Relaxed structures from a DFT study of the CsCl-type RuAl(110) / 7 atomic planes of N-terminated rock-salt TaN(111) / CsCl-type RuAl(110) junction

They can include metastable forms and reference structures, such as a clean host or a free molecule. Learned potentials proposed many of the starting structures, and made any amorphous part.

The stack (Al80N48Ru80Ta36), relaxed in r2SCAN under constraints:
244
Lattice="6.05 0 0 0 16.6345 0 0 0 41" pbc="T T F"
Ru 1.512 1.248 5.001
Ru 4.537 1.248 5.001
Al 0 3.327 5.001
Al 3.025 3.327 5.001
Ru 1.512 5.406 5.001
Ru 4.537 5.406 5.001
Al 0 7.486 5.001
Al 3.025 7.486 5.001
Ru 1.512 9.565 5.001
Ru 4.537 9.565 5.001
Al 0 11.644 5.001
Al 3.025 11.644 5.001
Ru 1.512 13.723 5.001
Ru 4.537 13.723 5.001
Al 0 15.803 5.001
Al 3.025 15.803 5.001
Al 0 1.248 7.107
Al 3.025 1.248 7.107
Ru 1.512 3.327 7.107
Ru 4.537 3.327 7.107
Al 0 5.406 7.107
Al 3.025 5.406 7.107
Ru 1.512 7.486 7.107
Ru 4.537 7.486 7.107
Al 0 9.565 7.107
Al 3.025 9.565 7.107
Ru 1.512 11.644 7.107
Ru 4.537 11.644 7.107
Al 0 13.723 7.107
Al 3.025 13.723 7.107
Ru 1.512 15.803 7.107
Ru 4.537 15.803 7.107
Ru 1.513 1.25 9.185
Ru 4.537 1.247 9.206
Al 0.004 3.335 9.171
Al 3.021 3.336 9.171
Ru 1.512 5.417 9.207
Ru 4.537 5.419 9.206
Al 0.003 7.491 9.23
Al 3.022 7.491 9.23
Ru 1.512 9.561 9.222
Ru 4.537 9.56 9.219
Al 0 11.639 9.2
Al 3.025 11.639 9.2
Ru 1.512 13.723 9.203
Ru 4.537 13.725 9.202
Al 0.008 15.801 9.198
Al 3.016 15.8 9.199
Ru 1.512 3.328 11.25
Ru 4.537 3.335 11.239
Al 0.023 1.243 11.308
Al 3 1.242 11.308
Al 0.006 5.414 11.324
Al 3.018 5.415 11.322
Ru 1.513 11.627 11.307
Ru 4.537 11.627 11.303
Al 0.008 13.721 11.276
Al 3.017 13.722 11.276
Ru 1.512 15.815 11.311
Ru 4.537 15.808 11.29
Ru 1.512 7.473 11.377
Ru 4.538 7.48 11.364
Al 0 9.543 11.351
Al 3.024 9.542 11.352
Al 3.043 3.27 13.245
Al 6.031 3.27 13.244
Al 0.006 11.685 13.338
Al 3.019 11.685 13.338
Ru 1.511 1.235 13.429
Ru 4.538 13.738 13.438
Al 3.041 15.827 13.438
Al 6.033 15.827 13.437
Ru 4.535 1.245 13.473
Ru 4.536 5.372 13.54
Al 0.005 7.465 13.483
Al 3.02 7.467 13.482
Ru 1.513 13.769 13.474
Ru 1.513 5.309 13.577
Ru 1.511 9.603 13.588
Ru 4.537 9.606 13.584
Ta 3.023 4.881 15.717
Ta 6.035 4.885 15.705
Ta 3.025 9.945 15.787
Ta 6.042 9.945 15.79
Ta 1.509 13.109 15.796
Ta 4.535 13.109 15.764
Ta 4.529 1.658 15.931
N 3.028 11.905 16.23
N 6.039 11.904 16.231
N 4.528 3.582 16.264
N 1.506 3.679 16.499
N 4.533 9.066 16.743
N 0.052 0.859 16.838
N 3.017 6.454 16.829
N 6.049 6.468 16.799
N 1.509 9.081 16.754
N 4.527 14.78 16.837
N 2.97 0.868 16.86
N 1.518 14.765 16.853
Ta 1.497 2.131 17.565
Ta 1.502 7.396 17.819
Ta 4.538 7.359 17.833
Ta 0.007 15.724 17.806
Ta 3.056 15.734 17.835
N 0.07 2.731 19.067
N 2.911 2.697 19.106
N 6.043 8.204 19.141
N 1.503 11.065 19.139
N 4.537 11.06 19.136
N 3.021 8.207 19.152
N 4.502 16.495 19.194
N 1.513 16.581 19.182
N 4.563 5.736 19.287
N 1.476 5.755 19.314
N 0.025 14.069 19.329
N 2.96 14.07 19.337
Ta 0.002 12.125 19.885
Ta 3.014 12.092 19.885
Ta 4.514 3.767 20.006
Ta 1.525 3.913 20.101
Ta 5.978 0.907 20.211
Ta 1.482 9.264 20.273
Ta 4.553 9.29 20.254
Ta 2.929 1.054 20.457
Ta 3.029 6.488 20.64
Ta 6.02 6.473 20.681
Ta 1.507 14.73 20.713
Ta 4.511 14.673 20.662
N 3.052 4.609 21.21
N 1.5 12.84 21.319
N 4.538 12.803 21.278
N 1.43 1.993 21.403
N 4.571 2.029 21.352
N 6.02 4.53 21.351
N 1.497 7.573 21.394
N 4.536 7.576 21.404
N 0.003 10.367 21.385
N 3.023 10.378 21.36
N 5.965 15.909 21.537
N 3.063 15.887 21.554
Ta 1.522 11.14 22.74
Ta 4.555 11.118 22.738
Ta 0.058 2.771 22.766
Ta 4.49 16.398 23.044
N 3.038 12.046 23.746
N 5.945 1.056 23.767
N 1.543 3.658 23.845
N 1.541 9.465 23.806
N 4.563 9.459 23.805
N 0.006 12.033 23.76
N 4.594 3.769 23.944
N 3.054 0.958 23.962
N 4.595 14.815 24.081
N 3.012 6.682 24.257
N 6.049 6.683 24.297
N 1.557 14.837 24.262
Ta 1.409 0.113 24.644
Ta 3.105 2.771 24.71
Ta 1.516 5.46 24.702
Ta 0.026 8.611 24.794
Ta 3.047 8.599 24.782
Ta 4.539 5.537 24.856
Ta 0.043 13.591 24.881
Ta 3.065 13.607 24.866
Ru 1.712 0.652 27.037
Ru 1.785 4.759 27.009
Ru 1.645 8.917 27.001
Ru 4.675 8.899 26.995
Ru 4.685 13.199 27.025
Ru 4.71 0.69 27.137
Ru 4.726 4.74 27.139
Al 0.143 11.049 27.108
Al 3.183 11.043 27.108
Ru 1.667 13.143 27.053
Al 0.249 2.704 27.203
Al 0.191 6.813 27.246
Al 3.184 6.848 27.265
Al 0.182 15.26 27.331
Al 3.19 15.255 27.332
Al 3.207 2.687 27.436
Al 0.171 0.625 29.245
Al 0.158 8.964 29.238
Al 3.196 8.968 29.241
Ru 1.678 11.029 29.226
Ru 4.705 11.037 29.213
Al 3.232 0.635 29.285
Al 0.214 4.806 29.277
Al 3.208 4.795 29.307
Ru 1.692 6.882 29.288
Ru 4.72 6.87 29.269
Al 0.165 13.101 29.27
Al 3.196 13.098 29.271
Ru 1.69 15.187 29.333
Ru 4.714 15.189 29.332
Ru 1.677 2.71 29.373
Ru 4.772 2.705 29.353
Ru 1.693 0.627 31.387
Ru 4.723 0.622 31.404
Al 3.22 2.713 31.423
Ru 1.697 4.798 31.394
Ru 4.724 4.793 31.384
Al 0.175 6.879 31.392
Al 3.211 6.879 31.393
Ru 1.687 8.955 31.373
Ru 4.713 8.954 31.37
Al 0.171 11.024 31.362
Al 3.203 11.023 31.361
Ru 1.688 13.094 31.387
Ru 4.712 13.099 31.386
Al 0.179 15.175 31.415
Al 3.204 15.177 31.417
Al 0.177 2.714 31.452
Al 0.18 0.631 33.489
Al 3.205 0.631 33.489
Ru 1.693 2.711 33.489
Ru 4.717 2.711 33.489
Al 0.18 4.79 33.489
Al 3.205 4.79 33.489
Ru 1.693 6.87 33.489
Ru 4.717 6.87 33.489
Al 0.18 8.949 33.489
Al 3.205 8.949 33.489
Ru 1.693 11.028 33.489
Ru 4.717 11.028 33.489
Al 0.18 13.108 33.489
Al 3.205 13.108 33.489
Ru 1.693 15.187 33.489
Ru 4.717 15.187 33.489
Ru 1.693 0.631 35.595
Ru 4.717 0.631 35.595
Al 0.18 2.711 35.595
Al 3.205 2.711 35.595
Ru 1.693 4.79 35.595
Ru 4.717 4.79 35.595
Al 0.18 6.87 35.595
Al 3.205 6.87 35.595
Ru 1.693 8.949 35.595
Ru 4.717 8.949 35.595
Al 0.18 11.028 35.595
Al 3.205 11.028 35.595
Ru 1.693 13.108 35.595
Ru 4.717 13.108 35.595
Al 0.18 15.187 35.595
Al 3.205 15.187 35.595

The stack (Al80N48Ru80Ta36), relaxed in r2SCAN under constraints:
244
Lattice="6.05 0 0 0 16.6345 0 0 0 41" pbc="T T F"
Ru 1.512 1.248 5.001
Ru 4.537 1.248 5.001
Al 0 3.327 5.001
Al 3.025 3.327 5.001
Ru 1.512 5.406 5.001
Ru 4.537 5.406 5.001
Al 0 7.486 5.001
Al 3.025 7.486 5.001
Ru 1.512 9.565 5.001
Ru 4.537 9.565 5.001
Al 0 11.644 5.001
Al 3.025 11.644 5.001
Ru 1.512 13.723 5.001
Ru 4.537 13.723 5.001
Al 0 15.803 5.001
Al 3.025 15.803 5.001
Al 0 1.248 7.107
Al 3.025 1.248 7.107
Ru 1.512 3.327 7.107
Ru 4.537 3.327 7.107
Al 0 5.406 7.107
Al 3.025 5.406 7.107
Ru 1.512 7.486 7.107
Ru 4.537 7.486 7.107
Al 0 9.565 7.107
Al 3.025 9.565 7.107
Ru 1.512 11.644 7.107
Ru 4.537 11.644 7.107
Al 0 13.723 7.107
Al 3.025 13.723 7.107
Ru 1.512 15.803 7.107
Ru 4.537 15.803 7.107
Ru 1.477 1.252 9.181
Ru 4.506 1.251 9.183
Al 2.995 3.331 9.195
Al 6.031 3.333 9.204
Ru 1.509 5.408 9.219
Ru 4.532 5.407 9.216
Al 0.016 7.482 9.214
Al 3.039 7.483 9.216
Ru 1.546 9.557 9.193
Ru 4.57 9.558 9.193
Al 0.025 11.642 9.188
Al 3.046 11.643 9.19
Ru 1.514 13.729 9.207
Ru 4.54 13.731 9.204
Al 3.003 15.808 9.204
Al 6.038 15.808 9.208
Al 2.931 1.262 11.251
Al 5.986 1.255 11.266
Ru 1.464 3.349 11.335
Ru 4.471 3.332 11.298
Ru 1.543 7.479 11.344
Ru 4.574 7.484 11.338
Al 0.09 9.572 11.28
Al 3.105 9.572 11.281
Ru 1.568 11.654 11.295
Ru 4.595 11.656 11.29
Al 0.009 13.732 11.338
Al 3.029 13.731 11.339
Ru 1.479 15.811 11.325
Ru 4.499 15.807 11.316
Al 3.019 5.411 11.37
Al 6.028 5.41 11.366
Al 5.89 3.325 13.284
Al 3.132 7.475 13.345
Al 0.125 11.629 13.283
Al 3.149 11.625 13.277
Al 5.945 15.77 13.332
Ru 4.302 1.224 13.388
Ru 1.267 1.253 13.438
Al 2.918 3.314 13.35
Al 0.096 7.477 13.366
Al 2.903 15.771 13.365
Ru 1.439 5.379 13.543
Ru 1.758 9.573 13.486
Ru 4.779 9.588 13.463
Ru 1.541 13.709 13.49
Ru 4.563 13.715 13.492
Ru 4.464 5.381 13.564
N 3.733 12.387 15.05
N 5.265 4.003 15.146
N 0.713 12.387 15.058
N 2.237 3.783 15.155
N 0.664 6.608 15.231
N 2.217 15.013 15.207
N 5.228 14.996 15.246
N 3.774 0.953 15.333
N 3.781 6.565 15.279
N 0.818 0.924 15.381
N 2.131 9.137 15.443
N 5.14 9.12 15.389
Ta 5.309 2.11 15.824
Ta 0.637 10.458 15.872
Ta 3.659 10.459 15.859
Ta 0.852 4.756 16.323
Ta 5.233 13.124 16.344
Ta 2.225 13.168 16.299
Ta 3.674 4.715 16.437
Ta 2.248 7.355 16.365
Ta 5.285 7.502 16.449
Ta 0.688 15.838 16.398
Ta 3.717 15.912 16.424
Ta 2.268 1.926 16.5
N 2.156 10.944 17.399
N 5.174 10.896 17.406
N 3.961 2.781 17.476
N 0.576 2.894 17.53
N 5.234 0.131 17.671
N 5.293 5.65 17.719
N 0.702 8.289 17.701
N 3.72 8.282 17.707
N 0.77 14.133 17.669
N 3.662 14.129 17.657
N 2.248 16.597 17.74
N 2.165 5.757 17.767
Ta 0.658 12.138 18.492
Ta 3.702 12.13 18.507
Ta 0.754 1.045 18.747
Ta 2.305 3.795 18.682
Ta 3.696 1.162 18.885
Ta 2.149 9.241 18.924
Ta 5.218 9.238 18.95
Ta 5.145 3.654 18.979
Ta 5.226 14.655 19.016
Ta 3.672 6.451 19.114
Ta 0.667 6.356 19.229
Ta 2.268 14.81 19.234
N 2.179 7.532 19.921
N 5.237 7.503 19.926
N 0.689 10.386 19.915
N 3.657 10.368 19.903
N 2.187 12.921 19.851
N 5.224 12.868 19.881
N 2.191 2.014 19.983
N 0.738 4.549 20.034
N 3.785 4.72 19.96
N 0.649 15.85 20.035
N 5.318 1.929 20.092
N 3.795 15.906 20.103
Ta 5.184 11.177 21.202
Ta 2.148 11.228 21.315
Ta 0.984 2.811 21.427
Ta 5.279 16.425 21.496
N 0.745 1.051 22.293
N 2.138 9.509 22.323
N 5.162 9.501 22.326
N 0.648 12.052 22.335
N 3.675 12.094 22.265
N 5.531 3.848 22.496
N 5.218 14.81 22.52
N 2.431 3.608 22.565
N 0.846 6.745 22.785
N 3.759 6.721 22.806
N 2.122 14.915 22.892
N 4.015 0.864 22.995
Ta 2.161 0.172 23.345
Ta 4.113 2.834 23.323
Ta 0.64 8.634 23.294
Ta 3.661 8.624 23.272
Ta 3.694 13.719 23.285
Ta 2.294 5.431 23.413
Ta 5.336 5.619 23.371
Ta 0.621 13.614 23.455
Ru 4.457 0.781 25.377
Ru 4.428 4.742 25.516
Ru 4.677 13.228 25.54
Ru 1.44 4.875 25.646
Ru 1.695 8.994 25.574
Ru 4.719 8.972 25.556
Al 0.116 11.094 25.641
Al 3.182 11.095 25.634
Ru 1.463 0.67 25.666
Al 6.028 2.754 25.75
Ru 1.655 13.162 25.657
Al 0.057 6.93 25.843
Al 3.113 6.924 25.819
Al 3.08 15.278 25.837
Al 6.045 15.318 25.8
Al 2.927 2.738 25.886
Al 3.066 0.688 27.76
Al 6.01 0.689 27.807
Ru 4.546 2.753 27.821
Al 3.044 4.834 27.83
Al 6.029 4.84 27.835
Ru 1.567 6.922 27.833
Ru 4.58 6.909 27.832
Al 0.086 9.012 27.798
Al 3.121 9.019 27.8
Ru 1.589 11.081 27.769
Ru 4.621 11.085 27.758
Al 0.054 13.159 27.815
Al 3.122 13.152 27.842
Ru 1.545 15.237 27.82
Ru 4.576 15.253 27.834
Ru 1.488 2.762 27.87
Ru 1.543 0.68 29.901
Ru 4.556 0.67 29.926
Al 3.062 2.756 29.938
Ru 1.539 4.837 29.923
Ru 4.564 4.838 29.931
Al 0.046 6.923 29.932
Al 3.065 6.923 29.937
Ru 1.571 9.005 29.913
Ru 4.596 9.002 29.912
Al 0.055 11.075 29.9
Al 3.085 11.078 29.899
Ru 1.561 13.148 29.919
Ru 4.595 13.156 29.928
Al 0.045 15.235 29.934
Al 3.056 15.23 29.929
Al 0.006 2.754 29.955
Al 0.04 0.679 32.019
Al 3.065 0.679 32.019
Ru 1.553 2.759 32.019
Ru 4.577 2.759 32.019
Al 0.04 4.838 32.019
Al 3.065 4.838 32.019
Ru 1.553 6.918 32.019
Ru 4.577 6.918 32.019
Al 0.04 8.997 32.019
Al 3.065 8.997 32.019
Ru 1.553 11.076 32.019
Ru 4.577 11.076 32.019
Al 0.04 13.156 32.019
Al 3.065 13.156 32.019
Ru 1.553 15.235 32.019
Ru 4.577 15.235 32.019
Ru 1.553 0.679 34.125
Ru 4.577 0.679 34.125
Al 0.04 2.759 34.125
Al 3.065 2.759 34.125
Ru 1.553 4.838 34.125
Ru 4.577 4.838 34.125
Al 0.04 6.918 34.125
Al 3.065 6.918 34.125
Ru 1.553 8.997 34.125
Ru 4.577 8.997 34.125
Al 0.04 11.076 34.125
Al 3.065 11.076 34.125
Ru 1.553 13.156 34.125
Ru 4.577 13.156 34.125
Al 0.04 15.235 34.125
Al 3.065 15.235 34.125

The stack (Al80N48Ru80Ta36), relaxed in r2SCAN under constraints:
244
Lattice="6.05 0 0 0 16.6345 0 0 0 41" pbc="T T F"
Ru 1.512 1.248 5.001
Ru 4.537 1.248 5.001
Al 0 3.327 5.001
Al 3.025 3.327 5.001
Ru 1.512 5.406 5.001
Ru 4.537 5.406 5.001
Al 0 7.486 5.001
Al 3.025 7.486 5.001
Ru 1.512 9.565 5.001
Ru 4.537 9.565 5.001
Al 0 11.644 5.001
Al 3.025 11.644 5.001
Ru 1.512 13.723 5.001
Ru 4.537 13.723 5.001
Al 0 15.803 5.001
Al 3.025 15.803 5.001
Al 0 1.248 7.107
Al 3.025 1.248 7.107
Ru 1.512 3.327 7.107
Ru 4.537 3.327 7.107
Al 0 5.406 7.107
Al 3.025 5.406 7.107
Ru 1.512 7.486 7.107
Ru 4.537 7.486 7.107
Al 0 9.565 7.107
Al 3.025 9.565 7.107
Ru 1.512 11.644 7.107
Ru 4.537 11.644 7.107
Al 0 13.723 7.107
Al 3.025 13.723 7.107
Ru 1.512 15.803 7.107
Ru 4.537 15.803 7.107
Ru 1.492 1.245 9.206
Ru 4.518 1.245 9.208
Al 3.019 3.326 9.19
Al 6.044 3.327 9.19
Ru 1.525 5.41 9.2
Ru 4.549 5.411 9.202
Al 0.018 7.487 9.213
Al 3.043 7.487 9.212
Ru 1.532 9.565 9.202
Ru 4.558 9.564 9.202
Al 0.005 11.647 9.189
Al 3.03 11.646 9.189
Ru 1.501 13.729 9.203
Ru 4.525 13.729 9.202
Al 3.007 15.804 9.217
Al 6.031 15.803 9.217
Al 2.969 1.231 11.318
Al 5.997 1.231 11.321
Ru 1.497 3.318 11.284
Ru 4.521 3.319 11.283
Al 0.036 5.412 11.296
Al 3.056 5.411 11.3
Ru 1.556 7.49 11.335
Ru 4.58 7.491 11.336
Al 0.055 9.553 11.309
Al 3.079 9.554 11.308
Ru 1.527 11.641 11.282
Ru 4.552 11.64 11.282
Al 2.995 13.731 11.307
Al 6.015 13.732 11.304
Ru 1.471 15.804 11.343
Ru 4.495 15.804 11.344
Al 2.984 3.296 13.294
Al 6.006 3.297 13.293
Al 0.036 11.62 13.291
Al 3.061 11.622 13.29
Ru 1.601 5.378 13.515
Ru 4.627 5.385 13.503
Al 0.1 7.463 13.452
Al 3.121 7.463 13.453
Ru 1.661 9.566 13.545
Ru 4.686 9.567 13.546
Ru 1.422 13.702 13.524
Ru 4.449 13.7 13.533
Al 2.926 15.779 13.47
Al 5.954 15.78 13.467
Ru 1.363 1.246 13.568
Ru 4.388 1.242 13.557
Ta 3.808 4.706 15.749
Ta 2.402 1.558 15.843
Ta 5.425 1.551 15.832
Ta 0.788 4.672 15.76
Ta 0.678 9.897 15.823
Ta 3.702 9.902 15.823
Ta 5.338 13.033 15.777
Ta 2.317 13.066 15.766
N 5.309 3.444 16.293
N 2.299 3.453 16.333
N 0.812 11.787 16.317
N 3.826 11.792 16.333
N 0.899 0.646 16.817
N 3.914 0.631 16.797
N 2.19 8.947 16.753
N 5.203 8.945 16.758
N 0.747 6.269 16.869
N 3.784 6.288 16.872
N 2.331 14.627 16.913
N 5.349 14.606 16.926
Ta 2.243 7.26 17.79
Ta 5.293 7.283 17.819
Ta 0.821 15.607 17.86
Ta 3.874 15.608 17.88
N 0.77 8.11 19.101
N 2.277 10.984 19.145
N 0.76 2.682 19.209
N 3.843 2.661 19.238
N 3.798 8.073 19.222
N 5.339 10.973 19.167
N 5.318 16.402 19.22
N 2.32 16.36 19.296
N 5.315 5.63 19.399
N 2.303 5.653 19.368
N 0.789 13.97 19.388
N 3.775 13.96 19.396
Ta 3.798 12.006 19.912
Ta 0.802 12.103 19.947
Ta 2.314 3.667 19.977
Ta 0.766 0.935 20.124
Ta 2.259 9.221 20.147
Ta 5.254 3.705 20.192
Ta 5.362 9.237 20.155
Ta 3.808 0.939 20.362
Ta 0.798 6.223 20.607
Ta 5.288 14.586 20.737
Ta 3.83 6.395 20.759
Ta 2.305 14.716 20.772
N 3.8 4.544 21.32
N 3.794 10.27 21.343
N 2.27 12.707 21.347
N 5.338 12.68 21.32
N 2.287 1.915 21.355
N 0.831 4.414 21.399
N 5.401 1.829 21.491
N 2.211 7.516 21.483
N 5.431 7.477 21.5
N 0.788 10.131 21.455
N 0.722 15.783 21.612
N 3.844 15.856 21.639
Ta 5.301 11.009 22.745
Ta 0.982 2.625 22.776
Ta 2.277 11.06 22.756
Ta 0.846 8.089 23.033
Ta 5.316 16.331 23.033
N 5.381 9.263 23.71
N 0.791 0.963 23.769
N 2.259 9.282 23.799
N 0.768 11.893 23.806
N 3.794 11.878 23.771
N 5.602 3.686 23.938
N 2.475 3.461 23.961
N 0.979 6.451 23.969
N 5.188 14.651 23.97
N 3.921 6.596 24.266
N 2.099 14.774 24.35
N 4.023 0.72 24.467
Ta 4.132 2.694 24.718
Ta 3.862 8.508 24.673
Ta 3.677 13.571 24.732
Ta 2.169 0.034 24.819
Ta 2.438 5.25 24.823
Ta 5.477 5.416 24.847
Ta 0.595 13.484 24.904
Ru 4.264 0.739 26.804
Ru 4.233 4.711 26.938
Ru 1.21 4.924 26.998
Ru 4.438 13.16 27.014
Ru 1.247 0.599 27.063
Ru 1.29 8.965 27.114
Ru 4.309 8.952 27.082
Al 2.88 11.035 27.096
Al 5.836 11.021 27.104
Ru 1.389 13.073 27.143
Al 2.692 2.716 27.229
Al 5.823 2.733 27.193
Al 5.801 15.255 27.219
Al 2.823 6.908 27.284
Al 5.777 6.935 27.301
Al 2.849 15.193 27.275
Al 2.805 0.655 29.17
Al 5.774 0.663 29.23
Ru 4.284 2.714 29.229
Al 2.783 4.797 29.247
Al 2.784 8.972 29.232
Ru 1.304 11.04 29.227
Ru 4.329 11.054 29.24
Ru 1.292 15.199 29.243
Ru 1.257 2.742 29.251
Al 5.784 4.796 29.25
Ru 1.282 6.881 29.291
Ru 4.299 6.854 29.292
Al 5.85 8.97 29.255
Al 2.861 13.125 29.309
Al 5.839 13.123 29.29
Ru 4.328 15.227 29.274
Ru 1.287 0.651 31.328
Ru 4.312 8.963 31.343
Ru 4.296 0.639 31.355
Al 2.797 2.722 31.36
Al 5.805 2.715 31.365
Ru 1.273 4.799 31.353
Ru 4.303 4.793 31.361
Al 2.792 6.877 31.383
Al 5.823 6.88 31.382
Ru 1.294 8.964 31.366
Al 2.801 11.044 31.35
Al 5.837 11.039 31.35
Ru 1.294 13.115 31.36
Ru 4.327 13.125 31.377
Al 2.79 15.202 31.364
Al 5.84 15.207 31.372
Al 2.799 0.643 33.456
Al 5.824 0.643 33.456
Ru 1.287 2.723 33.456
Ru 4.311 2.723 33.456
Al 2.799 4.802 33.456
Al 5.824 4.802 33.456
Ru 1.287 6.882 33.456
Ru 4.311 6.882 33.456
Al 2.799 8.961 33.456
Al 5.824 8.961 33.456
Ru 1.287 11.04 33.456
Ru 4.311 11.04 33.456
Al 2.799 13.12 33.456
Al 5.824 13.12 33.456
Ru 1.287 15.199 33.456
Ru 4.311 15.199 33.456
Ru 1.287 0.643 35.562
Ru 4.311 0.643 35.562
Al 2.799 2.723 35.562
Al 5.824 2.723 35.562
Ru 1.287 4.802 35.562
Ru 4.311 4.802 35.562
Al 2.799 6.882 35.562
Al 5.824 6.882 35.562
Ru 1.287 8.961 35.562
Ru 4.311 8.961 35.562
Al 2.799 11.04 35.562
Al 5.824 11.04 35.562
Ru 1.287 13.12 35.562
Ru 4.311 13.12 35.562
Al 2.799 15.199 35.562
Al 5.824 15.199 35.562
